Calculated properties

- beta-tin-type InSb (No. 119), (001) in-plane biaxial strain of +1.6%, no out-of-plane cell relaxation: DFT (PBE) density of states within about 0.2 eV of the Fermi level 0.422 states/eV per atom, mean Fermi velocity 11.78 10⁵ m/s
- InYLiP₂ (No. 47): DFT (PBEsol) (remark: doubtful: the k-mesh, or the interpolation on it, may be too coarse) density of states within about 0.2 eV of the Fermi level 0.311 states/eV per atom
- RhCo6 (Cmcm): DFT (PBEsol) formation energy 0.29 eV per atom
- Ag₂S (No. 63), (001) biaxial strain, ε = -1.5%: DFT (PBEsol) energy relative to the unstrained cell 3.137 meV/atom, mean in-plane stress, positive in tension -1.755 GPa